According to HISS, an orthorhombic LaPdZn2Si(100) slab [No. 44] (slab thickness = 8.5 Å) (remark: doubtful: it includes the strain energy of another functional's geometry) has a surface energy of 1.12 J/m2.
At the DFT (r2SCAN) level, a rhombohedral RhPdO2(10-10) slab [No. 166] (slab thickness = 3.5 Å) shows a surface energy of 1.47 J/m2.
At the r2SCAN+rVV10 level, a monoclinic SrV3O8(100) slab [No. 12] (slab thickness = 4.3 Å) (remark: doubtful: it includes the strain energy of another functional's geometry) shows a surface energy of 1.68 J/m2.
At the r2SCAN+D3(BJ)-ATM level, the (11-20) surface of Nb2GaC [R-3m] (7.8 Å film) (remark: doubtful: it includes the strain energy of another functional's geometry) shows a surface energy of 2.67 J/m2.
At the r2SCAN+D3(BJ)+SOC level, a trigonal HgBi2(10-10) slab [No. 164] (slab thickness = 3.9 Å) shows a surface energy of 0.36 J/m2.
According to PET-OMat-S (machine-learned potential), a tetragonal YCu4P2(001) slab [No. 136] (slab thickness = 9.4 Å) has a surface energy of 1.20 J/m2.
According to SCAN+rVV10, an orthorhombic BaMgAl2Si(010) slab [No. 44] (slab thickness = 9.2 Å) (remark: doubtful: it includes the strain energy of another functional's geometry) has a surface energy of 1.01 J/m2.
According to PET-OMAD-S (machine-learned potential), an orthorhombic NbW(110) slab [No. 38] (slab thickness = 7.8 Å) has a surface energy of 3.06 J/m2.
According to hybrid DFT (HSE06), the (001) surface of CaCoGa4 [Pmma] (6.8 Å film) (remark: doubtful: it includes the strain energy of another functional's geometry) has a surface energy of 1.06 J/m2.
According to MACE-MPA-0 (machine-learned potential), a monoclinic Ag4Zn(001) slab [No. 12] (slab thickness = 9.0 Å) has a surface energy of 0.90 J/m2.
At the hybrid DFT (HSE06) level, a monoclinic Sc4CoSb(010) slab [No. 15] (slab thickness = 12.2 Å) (remark: doubtful: it includes the strain energy of another functional's geometry) shows a surface energy of 0.83 J/m2.
According to vdW-DF3-opt1, an orthorhombic Ti6Ir5(010) slab [No. 65] (slab thickness = 19.0 Å) (remark: doubtful: it includes the strain energy of another functional's geometry) has a surface energy of 2.22 J/m2.
According to hybrid DFT (HSE06), a rhombohedral MgSc2MnO6(11-20) slab [No. 148] (slab thickness = 5.3 Å) has a surface energy of 1.28 J/m2.
According to hybrid DFT (HSE06), the (100) surface of Y2Rh2Au [P4/mbm] (3.6 Å film) (remark: doubtful: it includes the strain energy of another functional's geometry) has a surface energy of 1.33 J/m2.
At the DFT (r2SCAN) level, a cubic HfIrCuAl(110) slab [No. 216] (slab thickness = 6.6 Å) shows a surface energy of 1.81 J/m2.
At the optB88-vdW level, a trigonal MnIr3Al2(10-10) slab [No. 164] (slab thickness = 7.3 Å) (remark: doubtful: it includes the strain energy of another functional's geometry) shows a surface energy of 2.64 J/m2.
At the PET-OMAD-S (machine-learned potential) level, the (101) surface of HfTi2Ge2 [P4/mbm] (12.2 Å film) shows a surface energy of 2.19 J/m2.
At the HISS level, a tetragonal Sc4CNO2(100) slab [No. 139] (slab thickness = 11.2 Å) (remark: doubtful: it includes the strain energy of another functional's geometry) shows a surface energy of 1.21 J/m2.
At the DFT (r2SCAN) level, a tetragonal CsHS(101) slab [No. 87] (slab thickness = 12.0 Å) shows a surface energy of 0.19 J/m2.
At the SCAN+rVV10 level, an orthorhombic Na2PdSe2(100) slab [No. 36] (slab thickness = 3.7 Å) (remark: doubtful: it includes the strain energy of another functional's geometry) shows a surface energy of 0.72 J/m2.
At the HISS level, a tetragonal FeCoPt4Ni4(110) slab [No. 99] (slab thickness = 3.8 Å) (remark: doubtful: it includes the strain energy of another functional's geometry) shows a surface energy of 1.91 J/m2.
At the hybrid DFT (HSE06) level, a cubic Ti3In(111) slab [No. 221] (slab thickness = 11.9 Å) (remark: doubtful: it includes the strain energy of another functional's geometry) shows a surface energy of 1.82 J/m2.
At the DFT (r2SCAN) level, a monoclinic Ca5LaN4(100) slab [No. 12] (slab thickness = 15.2 Å) shows a surface energy of 0.61 J/m2.
At the HSEsol+SOC level, the (001) surface of NiGe [P4/nmm] (14.4 Å film) (remark: doubtful: it includes the strain energy of another functional's geometry) shows a surface energy of 1.72 J/m2.